DFT results

We ran DFT-HSE06 on a (1 0 0) slab of MnNiCu<sub>2</sub> in No. 119 (film thickness 3.6 Å) and found that its work function is 4.15 eV.

When a (11-20)-oriented slab of Mg<sub>2</sub>LaZn<sub>2</sub>Sn<sub>2</sub> (around 9 Å in thickness, indices relative to the ordered structure's axes, outermost Mg exchanged for Cd) is calculated with DFT-PBEsol (remark: doubtful: the cells may differ in a second way, such as a distortion that only some of them made, so their differences needn't come from the stated change), the work function is 4.11 eV.

We ran DFT-HSE06 on a (010) film of TiRu3Al2 (about 13 Å thick ({110} on the underlying cubic axes), with Ag for the outermost Al) and found that its work function is 4.59 eV.

When a (11-20) slab of YScAu<sub>2</sub>Ge<sub>2</sub> in No. 156 (film thickness 6.5 Å) is calculated with r2SCAN+D3(BJ)+SOC, the work function is 4.32 eV.

When the (10-11) surface of Ta7Rh6 in R-3m (8.8 Å film) is calculated with DFT-HSE06, the work function is 4.22 eV.

When a (1 0 0) slab of YNiCuSi<sub>2</sub> in No. 119 (film thickness 7.9 Å) is calculated with DFT-HSE06, the work function is 4.17 eV.

When a (100)-oriented slab of CaPd<sub>2</sub>Sn (around 8 Å in thickness, indices relative to the ordered structure's axes, outermost Sn exchanged for Ge) is calculated with DFT-HSE06, the work function is 3.09 eV.

When a (0 1 0) slab of lanthanum diarsenide in No. 14 (film thickness 6.8 Å) is calculated with rev-vdW-DF2, the work function is 4.17 eV.

When a (1 1 0) slab of IrCo<sub>2</sub>Ga in No. 216 (film thickness 8.2 Å) is calculated with DFT-r2SCAN, the work function is 4.96 eV.

When a (1 0 0) slab of Co<sub>2</sub>NiAl<sub>5</sub> in No. 107 (film thickness 7.9 Å) is calculated with r2SCAN+rVV10, the work function is 4.63 eV.

When a two-dimensional structure of Ni<sub>5</sub>SiSe<sub>2</sub> in No. 139 (3 layers thick) is calculated with r2SCAN+D3(BJ), the work function is 4.76 eV.

When a (1 0 0) slab of SrRuSb<sub>2</sub> in No. 129 (film thickness 8.7 Å) is calculated with DFT-r2SCAN, the work function is 3.88 eV.